r²SCAN gives monoclinic FeCu5 [C2/m, No. 12] a mean atomic volume of 11.6 A^3/atom. r²SCAN predicts that monoclinic Y4Ga2Si5 [P2/m, No. 10] has a (ρλ)_max (worst transport axis) of 29.6 ×10⁻¹⁶ Ω m². r²SCAN predicts that orthorhombic NbRh2Zn [Pmmn, No. 59] has an ω_p of 4.22 eV, a square root of the mean-square Fermi velocity of 4.16 ×10⁵ m/s, a product of electrical resistivity ρ and carrier mean free path λ of 12.5 ×10⁻¹⁶ Ω m², a minimum unscreened plasma frequency of 3.27 eV, a ħω_p (max) of 5.18 eV and a product of resistivity and electron mean free path along the most favourable axis of 8.29 ×10⁻¹⁶ Ω m². r²SCAN gives Ti4CoNiAs2 [Pm] a ΔH_f of -0.71 eV per atom. HSE06 gives tetragonal RbK2TeF [P4/mmm, No. 123] a calculated lowest direct bandgap of 3.23 eV, a calculated E_gap with SO coupling of 2.98 eV and a calculated min. direct gap (incl. SOC) of 2.98 eV. r²SCAN gives orthorhombic PbGa2O5 [Cmcm, No. 63] an average volume of lead atoms by Bader partitioning of 14.9 Å^3, an average volume of gallium atoms by Bader partitioning of 7.5 Å^3 and an average volume of oxygen atoms by Bader partitioning of 13.9 Å^3. r²SCAN gives LiNbO3-type LiOsO3 [R3c] an effective mass of electrons of 0.57 m_0. r²SCAN+rVV10 predicts that monoclinic Cs2AcPaS4 [P2/m, No. 10] has a ΔH_f of -1.92 eV per atom.